DFT results

Compound; Symmetry; Case; Theory; Remark; Result
aqueous [Sc(C6H4O2)(H2O)4]⁺; -; "octahedral, singlet, ligand bound by 2 phenolic O; ligand, in any protonation state: catecholate"; ωB97M-V/SMD//B3LYP-D4 with no outer waters; -; "Sc charge in Knizia's intrinsic atomic orbital scheme 1.46 e; IAO-based charge of coordinated 1,2-benzenediolate -1.21 e; average intrinsic atomic orbital (IAO) charge per coordinated water molecule 0.19 e; IAO charge on the most positive H 0.444 e"
clean Si0.25Ge0.75(001)-2×1; -; "band of the Si-Si stretch of SiH2 bonded to C and Si (mixed with the motion of the slab's own bonds; one mode per cell) at the reacting site after the step SiH3CH3(g) → SiH2CH3* + H* (at the two atoms of one dimer (bare Si and bare Si)), 2.5 nm² cell"; r2SCAN+rVV10; "not checked against measurements; the product may have lower forms"; IIR per cell (E ⊥ surface) 0.5 km/mol
wurtzite ZnS with 8.33% Mg on the cation sublattice; -; cell relaxed to zero stress, single Zn44Mg4S48 SQS, lowest-energy polarization inversion path found with no imposed uniformity, 48 f.u.; HSE06 on r2SCAN+rVV10 geometries; -; calculated VBM–CBM gap (at the transition state) 3.53 eV
amorphous In-Ga-Zn oxide (In:Ga:Zn = 1:1:2); -; "Zn atom (neighbours O at 1.92, 2.12 and 2.13 Å; H at 1.72 Å; nearest metal Zn at 2.97 Å; 1.72 Å from the defect) at an O vacancy with one H 4.3 Å away (charge -1; as H on metal; the missing O was bonded to 2 In and 2 Zn; the metals nearest to the vacant site are In at 1.7 Å, Zn at 1.9 Å, Zn at 2.0 Å, Zn at 2.6 Å and Zn at 3.3 Å)"; LAK on r2SCAN geometries; "such values missed their lab check; a learned potential made the glass; it may ionize in a larger cell; metals trap two of the electrons, and in HSE06 such forms are almost never as stable as charge +1; includes a lasting rearrangement of the glass"; "⁶⁷Zn C_Q -24.0 MHz; η (EFG) 0.26"
an N dangling bond (backed by two Si and one Ga) with added H near the interface of Si3N4 on the polar faces of Al0.25Ga0.75N; -; 1.1 Å into the amorphous Si3N4 from interface 1, the metal face, (0001), of Al0.25Ga0.75N against Si3N4; HSE06; one site in one model; spin-only total magnetic moment of the supercell, charge state 0 0.00 μB
amorphous Ga2O3 (a-Ga2O3); -; "O atom (bonded to 3 Ga; 3.39 Å from the defect) at interstitial H (charge +1; as a hydroxyl; nearest metals Ga at 2.5 Å, Ga at 2.5 Å, Ga at 2.7 Å, Ga at 2.9 Å and Ga at 3.1 Å)"; HSE06 on r2SCAN geometries; "such values missed their lab check; a learned potential made the glass"; ¹⁷O quadrupole coupling C_Q (eQV_zz/h) 5.88 MHz
In on Hf's site near the interface of amorphous HfO2 on amorphous InGaZn4O7; -; 2.0 Å into the amorphous HfO2 from interface 2, at a site bonded to 8 O; HSE06; one site in one model; "spin-only total magnetic moment of the supercell, charge state 0 1 μB; nearest-neighbour distance of the In atom (In–O), q = 0 2.059 angstrom; q_IAO(In), charge state 0 1.12 e; maximum on-site spin moment from Hirshfeld partitioning, on O, charge state 0 0.85 μB"
Pd2Si; P-62m; Cu migration by the interstitial mechanism; r2SCAN; -; "Bader charge of Cu in the lowest-energy configuration 0.04 e; magnetic moment of Cu in the lowest-energy state 0 μB; defect-induced volume change upon relaxation, lowest-energy state 13.4 Å³; minimum Cu-Si distance in the ground state 2.39 angstrom; minimum Cu-Pd distance in the ground state 2.48 angstrom"